First-principles data

| Formula | Symmetry | Case | Functional | Average nearest-neighbor distance [Å] | Extent of the slab's atomic coordinates along the surface normal [Å] | Minimum atomic pair distance r_min [Å] |
|---|---|---|---|---|---|---|
| trigonal ZnIr₂Sn₂ (101̄0) | P3̄m1 | film thickness 11.3 Å | r2SCAN meta-GGA | 2.625 | 10.17 | 2.512 |
| tetragonal Sc₂HfIr₃ (101) | P4/mmm | film thickness 11.9 Å | r2SCAN meta-GGA | 2.693 | 10.92 | 2.567 |
| tetragonal LaPdSb₂ (100) | P4/nmm | film thickness 4.5 Å | DFT (PBEsol) | 2.765 | 3.353 | 2.643 |
| PtTe | P63/mmc | (10-10) surface, 7.3 Å film | r2SCAN meta-GGA | 2.760 | 5.899 | 2.749 |
| trigonal YSc₂S₃ (112̄0) | P3̄m1 | film thickness 7.4 Å | r2SCAN meta-GGA | 2.564 | 5.839 | 2.451 |
| rhombohedral GaAlSe₃ (112̄0) | R3c | film thickness 9.7 Å | DFT (PBEsol) | 2.369 | 10.51 | 2.277 |
| tetragonal Mg₅Ga₄Al₄ (110) | I4/m | film thickness 7.7 Å | r2SCAN meta-GGA | 2.666 | 6.122 | 2.563 |
| triclinic CsInBr₃ (010) | P1̄ | film thickness 22.5 Å | HSE06 hybrid DFT | 2.797 | 20.76 | 2.553 |